V₂AlC deposited on Ga₂AsSb(001) by DFT (r2SCAN) -> interfacial energy σ 0.64 J/m²
Zr₂Si deposited on AlGaN₂(0001̄) by DFT (r2SCAN) -> interfacial energy σ -1.07 J/m²
Pt3Sn on SiGe(001) by DFT (r2SCAN) -> interfacial energy σ -0.74 J/m²
Pd₂Ge deposited on Si(001) by DFT (r2SCAN) -> interfacial energy σ 0.56 J/m²
ZrRu₂ deposited on 3C-SiC(110) by DFT (r2SCAN) -> interfacial energy σ 1.70 J/m²
Ta2Ni on α-Ga2O3(0001) by DFT (r2SCAN) -> interfacial energy σ -2.16 J/m²
Ru on AlGaAs2(110) by DFT (r2SCAN) -> interfacial energy σ 1.30 J/m²
YIr deposited on Ge(111) by DFT (r2SCAN) -> interfacial energy σ -0.14 J/m²
Hf₃Si₂ deposited on CdS(0001̄) by DFT (r2SCAN) -> interfacial energy σ -0.26 J/m²
RuSb deposited on 4H-SiC(0001̄) by DFT (r2SCAN) -> interfacial energy σ 1.21 J/m²
ErAs deposited on 6H-SiC(0001̄) by DFT (r2SCAN) -> interfacial energy σ 2.52 J/m²
NbTe₂ deposited on SiGe(110) by DFT (r2SCAN) -> interfacial energy σ 0.98 J/m²
V2Ga5 on Si(110) by DFT (r2SCAN) -> interfacial energy σ 0.99 J/m²
ScSi deposited on Si(110), with interfacial In by DFT (r2SCAN) -> interfacial energy σ 1.06 J/m²
NiSb₂ deposited on 6H-SiC(0001̄) by DFT (r2SCAN) -> interfacial energy σ 1.73 J/m²
ScCu₂Ga deposited on AlGaAs₂(110) by DFT (r2SCAN) -> interfacial energy σ 0.08 J/m²
Hf on GaSb(001) by DFT (r2SCAN) -> interfacial energy σ -0.01 J/m²
YIn3 on β-Ga2O3(100) by DFT (r2SCAN) -> interfacial energy σ -2.74 J/m²
ZrSi₂ deposited on Si(110), with interfacial Ge by DFT (r2SCAN) -> interfacial energy σ 1.30 J/m²
CuGa₂ deposited on Si(111) by DFT (r2SCAN) -> interfacial energy σ 0.69 J/m²
Pt3Pb on 4H-SiC(0001) by DFT (r2SCAN) -> interfacial energy σ -0.19 J/m²
Mo₂B deposited on InP(001) by DFT (r2SCAN) -> interfacial energy σ 1.34 J/m²
AuCu₃ deposited on Si(111) by DFT (r2SCAN) -> interfacial energy σ 0.65 J/m²
ScNi₂ deposited on AlGaN₂(0001̄) by DFT (r2SCAN) -> interfacial energy σ 0.83 J/m²